Calculated properties

Q: What does rVV10 give for C8H6O4S2W [P-1]?
A: The calculated smallest direct gap is 1.681 eV.

Task: estimate the HSE06+D3(BJ) result for SnZr4Se10 [C2/m].
Answer: calculated smallest direct gap 1.306 eV

Task: estimate the HSE06 result for HfSn2S5Se [Cm] (at 1 GPa).
Answer: calculated smallest direct gap 1.870 eV

Task: estimate the HSE06 result for CsZnBiBr6 [P-31c].
Answer: calculated smallest direct gap 4.465 eV and hole mass (harmonic mean over directions) 6.076 m_e

Q: What does PBEsol+D3(BJ) give for carbon tetrafluoride phase II (at 4 GPa)?
A: The calculated smallest direct gap is 11.03 eV.

Q: What does TPSSh give for Co8P8Te5Se3 [P1] (-3% biaxial strain in the (001) plane)?
A: The calculated smallest direct gap is 1.195 eV.

Q: What does HSE06 give for Zn4HgS3Se2 [Imm2] (-2.4% biaxial strain in the (100) plane)?
A: The calculated smallest direct gap is 2.071 eV, the energy relative to the unstrained cell is 10.16 meV/atom and the mean in-plane stress, positive in tension is -2.953 GPa.

Q: What does HSE06 give for Rb2KAg3Sb2 [R-3m] (+2% biaxial strain in the (10-10) plane)?
A: The calculated smallest direct gap is 1.942 eV.

Q: What does M11 give for WSc6O12 [R-3] (at 4.5 GPa)?
A: The calculated smallest direct gap is 10.36 eV.

Q: What does LAK give for Mg4HgS2Te3 [Cm] (on the lattice of Cd4HgS2Te3)?
A: The calculated smallest direct gap is 1.752 eV.

Q: What does rVV10 give for C16H22O8 [P-1] (at 1 GPa) (remark: doubtful: the cell isn't fully relaxed)?
A: The calculated smallest direct gap is 2.574 eV.

Q: What does GW (G0W0 from r2SCAN) give for SnPb7Te8 [Fm-3m]?
A: The calculated smallest direct gap is 0.702 eV.

Task: estimate the mTASK result for C4H3N3 [Pc].
Answer: calculated smallest direct gap 5.391 eV

Task: estimate the HSE06 result for MgPb4SSe4 [I4/m] (-0.5% biaxial strain in the (001) plane) (remark: doubtful: the k-points may have missed a band edge, or a crossing of bands).
Answer: calculated smallest direct gap 1.491 eV

Task: estimate the r2SCAN result for CdMgZn3O5 [P1] (+2.4% uniaxial strain along [010]).
Answer: calculated smallest direct gap 1.258 eV

Q: What does rev-vdW-DF2 give for CaPb2B6O12 [R-3] (-1.5% biaxial strain in the (0001) plane)?
A: The calculated smallest direct gap is 4.225 eV.